DFT results

CaCuAs2O7 (P2_1/c, no. 14)
functional: r²SCAN+U
average net Bader charge per Ca atom: 1.68 e
average net Bader charge per Cu atom: 1.32 e
average net Bader charge per As atom: 2.84 e
average net Bader charge per O atom: -1.24 e

BaAgAu2Ga2 (P-3m1, no. 164)
functional: r²SCAN
average net Bader charge per Ba atom: 1.33 e
average net Bader charge per Ag atom: 0.05 e
average net Bader charge per Au atom: -1.00 e
average net Bader charge per Ga atom: 0.31 e

NiPd5Pt2 (I4/mmm, no. 139)
functional: r²SCAN
DOS at the Fermi level: 1.06 per eV per atom

LaAs5 (P2_1/m, no. 11)
functional: r²SCAN shifted to the HSE06 gap
principal refractive index at 589 nm (axis inclined 47° to c): 3.58
refractive index along the b axis at 589 nm: 4.05
refractive index at 589 nm in a direction 32° from the a axis: 4.55

RbKMoSe4 (P21/m)
functional: r²SCAN+rVV10 shifted to the HSE06 gap
zero-frequency electronic refractive index: 2.56
high-frequency dielectric constant: 6.54
refractive index at 589 nm: 3.55
birefringence in the long-wavelength limit: 0.136
birefringence at 589 nm: 0.579
direct-transition absorption onset at α = 1 × 10⁴ cm⁻¹: 1.79 eV

WCl4 (P-1, no. 2)
functional: r²SCAN+U+rVV10
Vzz at the W nucleus: 32.0 ×10²¹ V/m²
EFG asymmetry (W): 0.71

AcAu3Sc4O12 (Im-3, no. 204)
functional: r²SCAN
formation energy per atom: -2.50 eV/atom

Hf2FeSi2 (P4/mbm, no. 127)
functional: r²SCAN
shortest Si–Si bond length: 2.36 Å
Fe–Si nearest-neighbor distance: 2.48 Å
Hf–Si nearest-neighbor distance: 2.63 Å

Y4PdIn12 (Im-3m, no. 229)
functional: r²SCAN
unscreened Drude plasma energy: 3.20 eV
lowest-energy plasmon: 12.09 eV
Q_LSP (−ε′/ε″) at 633 nm: 0.39
solar absorptance αs (opaque): 32 %
VLT (10 nm film): 17 %
average interband contribution to Im(ε) in the 800–2500 nm range: 58

Rb2PbCoO4 (I-4, no. 82)
functional: r²SCAN+U
effective density of states for holes at room temperature: 2.5e+20 cm⁻³
separation of the two highest valence bands in the VBM spin channel: 0.31 eV
energy offset to the valence-band maximum of the other spin channel: 0.05 eV

La4Mg5 (I4/mmm, no. 139)
functional: r²SCAN
hydrostatic bulk modulus: 28.7 GPa

ScZrAu2 (P4/mmm, no. 123)
functional: r²SCAN
imaginary part of the interband dielectric function at 3 eV: 7.7
imaginary part of the interband dielectric function at 5 eV: 7.4

Rb2CuBrCl3 (Aea2, no. 41)
functional: r²SCAN+rVV10
electron effective mass along [010]: 2.7 m_e
electron effective mass along the a axis: 2.7 m_e

LaAg2Zn10 (Fmmm, no. 69)
functional: r²SCAN
σ_abs/V for a small spherical nanoparticle in water at λ = 400–700 nm: 14 μm²/μm³
σ_abs/V for a small spherical nanoparticle in water at λ = 700–1350 nm: 3.4 μm²/μm³

SeI2Cl6 (C2/c, no. 15)
functional: r²SCAN+rVV10
Vzz at the Se nucleus: -12.5 ×10²¹ V/m²
EFG asymmetry (Se): 0.76
Vzz at the I nucleus: 188 ×10²¹ V/m²
EFG asymmetry (I): 0.05
magnitude of e²qQ/h at the I site: 3119 MHz
highest I NQR frequency: 935 MHz

Tl2ZnI4 (P21)
functional: r²SCAN shifted to the HSE06 gap + SOC
zero-frequency electronic refractive index: 2.27
high-frequency dielectric constant: 5.15
refractive index at 589 nm: 2.43
birefringence in the long-wavelength limit: 0.068
birefringence at 589 nm: 0.086
V-number: 9.7